Computed values

r²SCAN gives an O atom (bonded to 1 In, 1 Ga and 2 Zn; 3.03 Å from the defect) at an O vacancy (charge 0; the missing O was bonded to 1 In and 3 Zn; nearest metals Zn at 1.6 Å, In at 1.7 Å, Zn at 1.8 Å, Zn at 2.8 Å and Zn at 3.3 Å) in a-InGaZnO4 (remark: such values missed their lab check; a learned potential made the glass; includes a lasting rearrangement of the glass) a ¹⁷O quadrupolar coupling constant C_Q of 2.15 MHz and an EFG asymmetry parameter η of 0.70.